DFT results

When Ge2Mg2O8Sn (C2/m) is calculated with HSE06 (remark: doubtful: it includes the strain energy of another functional's geometry), the energy of mixing from Mg2Ge3O8 and Mg2Sn3O8 in the C2/m structure is 23.78 meV/atom.